DFT results

Crystal	Symmetry	System	Theory	Median speed (heat carriers along the worst direction) [km/s]	Median lifetime (heat carriers along the worst direction) [ps]
Sc2Ca2Si2O	I4/mmm	at 300 K	r2SCAN meta-GGA	2.7	18